Computed values

compound	symmetry	system	functional	remark	result
tetragonal InGa2PAs2	I-4m2	-	HSE06@PBE	-	calculated E_g 1.15 eV
In3GaAl2Sb6	P-4m2	neutral In vacancy (site 2 of 2), 24-atom cell, from the pure elements	PBEsol	-	defect formation energy 2.34 eV
cubic GeSi7	P-43m	neutral Si vacancy (VSi) (next to 4 Si), 32-atom cell, Ge-rich	PBE	-	defect formation energy 3.46 eV
tetragonal CuSnO2	P4mm	-	LDA+U	-	average DOS within approximately ±0.2 eV of the Fermi level 0.463 states/eV per atom; mean Fermi velocity ⟨v_F⟩ 3.118 10⁵ m/s
rhombohedral indium gallium zinc oxide (InGaZnO4)	R3m	(11-20) face, 8.3 Å film	PET-OMat-S (machine-learned potential)	-	surface energy 0.99 J/m2
tetragonal WMoCuAl5	P4/mmm	neutral Cu-on-Al antisite defect (CuAl) (next to 8 Al and 4 W), 32-atom cell	r2SCAN	doubtful	average DOS within approximately ±0.4 eV of the Fermi level 0.242 states/eV per atom
monoclinic Ge9Si	Cm	neutral Si-on-Ge antisite defect (SiGe) (site 5 of 9), 30-atom cell	HSE06@PBE	-	calculated widest gap in the density of states around E_F 0.953 eV; calculated energy separation between the highest filled and lowest empty states 0.953 eV
monoclinic In6TeSSe4	Cm	-	PBE+D3(BJ)	-	electron band mass 0.08 m_0